Calculated properties

FeMn₂Si in #139; LDA; volume 10 Å³ per atom
InCu₂AgPd₂ in #187, at 8 GPa; r2SCAN; volume 14 Å³ per atom